Computed values

ZnSnS$_2$ (Cm)
functional: MS-PBEl
remark: doubtful
harmonic mean of the directional hole effective masses: 0.501 m_e

Zr$_3$S$_2$Se$_4$ (R3)
functional: LDA
harmonic mean of the directional hole effective masses: 0.575 m_e

NiO2 (R-3m)
functional: LDA
harmonic mean of the directional hole effective masses: 3.667 m_e

Sr$_2$SiO$_4$ (I4/mmm)
functional: r²SCAN
remark: doubtful
harmonic mean of the directional hole effective masses: 1.116 m_e

Mo$_3$W$_2$S$_6$Se$_4$ (Cm), atomically thin sheet, 1 layer
functional: GLLB-SC
harmonic mean of the directional hole effective masses: 0.507 m_e

PtFeHf$_2$Sb$_2$ (I$\bar{4}$2d)
functional: mTASK
harmonic mean of the directional hole effective masses: 1.108 m_e

PdGeS$_2$Se (C2/m)
functional: r2SCAN+rVV10
harmonic mean of the directional hole effective masses: 1.359 m_e

Ga$_4$SeS$_3$Te$_2$ (Cm)
functional: HSE
remark: doubtful
harmonic mean of the directional hole effective masses: 0.644 m_e

Al$_4$In$_3$P$_2$As$_5$ (Cm)
functional: N12
harmonic mean of the directional hole effective masses: 0.225 m_e
Voigt–Reuss–Hill shear modulus: 38.39 GPa
VRH Young's modulus: 97.39 GPa
ν$_{VRH}$: 0.269
Vickers hardness predicted by an empirical model: 5.796 GPa
aggregate compressional wave velocity V$_P$: 5.224 km/s

InAl4Sb5 (I-4)
functional: r²SCAN
harmonic mean of the directional hole effective masses: 0.183 m_e

Ga$_2$SeS (Imm2), atomically thin sheet, 2 layers
functional: rev-vdW-DF2
harmonic mean of the directional hole effective masses: 2.675 m_e

BeGeAs$_2$ (I$\bar{4}$2d)
functional: mBJ
harmonic mean of the directional hole effective masses: 0.232 m_e

BeHg3S4 (I-42m)
functional: WC
harmonic mean of the directional hole effective masses: 0.143 m_e

InCs$_2$Br$_5$ (I4mm)
functional: r²SCAN
remark: doubtful
harmonic mean of the directional hole effective masses: 1.994 m_e

TiInAg$_2$CuSe$_4$ (P$\bar{4}$2m)
functional: GGA-PBEsol
remark: doubtful
harmonic mean of the directional hole effective masses: 0.882 m_e

K$_3$Cs$_3$Te$_2$SSe$_3$ (R3)
functional: GGA-PBEsol
remark: doubtful
harmonic mean of the directional hole effective masses: 2.358 m_e

SrLi$_2$Se$_2$ (P$\bar{3}$m1)
functional: GGA-PBEsol
harmonic mean of the directional hole effective masses: 0.502 m_e
Voigt–Reuss–Hill shear modulus: 27.22 GPa
VRH Young's modulus: 66.38 GPa
stiffness matrix element C11: 72.26 GPa
stiffness matrix element C12: 19.04 GPa

Li4OBrCl (Cmcm)
functional: GGA-PBEsol
remark: doubtful
harmonic mean of the directional hole effective masses: 1.649 m_e

Zn$_3$BeSeTe$_3$ (Cm)
functional: r²SCAN
harmonic mean of the directional hole effective masses: 0.350 m_e
Voigt–Reuss–Hill shear modulus: 28.66 GPa
VRH Young's modulus: 73.17 GPa
ν$_{VRH}$: 0.276
aggregate compressional wave velocity V$_P$: 4.139 km/s
polycrystalline shear wave velocity: 2.301 km/s

ScLu$_3$C$_3$ (Cc)
functional: HSE
harmonic mean of the directional hole effective masses: 0.231 m_e
Voigt–Reuss–Hill shear modulus: 52.35 GPa
VRH Young's modulus: 134.1 GPa
formation energy referenced to the I$\bar{4}$3d phases of Sc$_4$C$_3$ and Lu$_4$C$_3$: 12.24 meV per atom
ν$_{VRH}$: 0.281
aggregate compressional wave velocity V$_P$: 4.277 km/s

ScSbSe$_3$ (R3m)
functional: rev-vdW-DF2
harmonic mean of the directional hole effective masses: 0.598 m_e
Voigt–Reuss–Hill shear modulus: 23.17 GPa
VRH Young's modulus: 57.60 GPa
stiffness matrix element C11: 87.51 GPa
stiffness matrix element C12: 25.84 GPa

ilmenite-type VCuO$_3$ (R$\bar{3}$)
functional: mBJ
remark: doubtful
harmonic mean of the directional hole effective masses: 3.703 m_e

Zn2SnGeW2O12 (P-3)
functional: mTASK
harmonic mean of the directional hole effective masses: 1.707 m_e

Li$_2$H$_6$S$_3$O (Cm)
functional: rev-vdW-DF2
remark: doubtful
harmonic mean of the directional hole effective masses: 2.017 m_e